Task: estimate the PBEsol+SOC result for Ge1 Sn2 (space group P3m1).
Answer: density of states N(E) averaged over approximately E_F ± 0.4 eV 0.146 states/eV per atom